Computed values

CuCo2O2S2 (Imma, no. 74), +1% [001] uniaxial strain
functional: LAK
remark: doubtful
density of states within about 0.4 eV of the Fermi energy: 0.428 states/eV per atom

ZnNi2O4 (Fd-3m)
functional: MACE-MPA-0 (machine-learned potential)
mean atomic volume: 10.2 Å³/atom

ordered Hf0.25Zr0.75S0.5Se1.5 (Pm, no. 6)
functional: PBE+D3(BJ)
formation energy per atom: -1.42 eV/atom

AgNiAsCl (R3m, no. 160), biaxially strained by +0.75% in the (0001) plane
functional: PET-MAD-S 1.6 (machine-learned potential)
E_strain: 0.658 meV atom⁻¹
average in-plane stress (tensile positive): 0.758 GPa

Mn2Fe3Ni7 (Fmmm, no. 69), biaxially strained by -1% in the (001) plane
functional: DFT (PBEsol)
mean atomic volume: 10.7 Å³/atom

rock-salt GdBi, biaxially strained by -0.8% in the (111) plane
functional: PET-OMat-S (machine-learned potential)
mean atomic volume: 32.8 Å³/atom

Sn3N4 (P31c)
functional: HSE06@PBE
computed Eg: 1.17 eV
experimental value: Sn3N4 (γ, spinel, Fd-3m): band gap = 1.55 eV

TeSe5 (C2), at 1.5 GPa
functional: DFT (PBE)
mean atomic volume: 26.6 Å³/atom

HfNF (F-43m, no. 216)
functional: DFT (PBE)
incompressibility: 243 GPa

BaCo2Ge2O8 (P1, no. 1)
functional: PBE+U
formation energy per atom: -2.00 eV/atom

Pb5STe4 (I4/mmm), at 4 GPa
functional: DFT (PBE)
mean atomic volume: 31.2 Å³/atom

rutile HfO2
functional: DFT (r2SCAN)
incompressibility: 227 GPa
experimental value: HfO2 (PbCl2 type, Pnma): bulk modulus = 340 GPa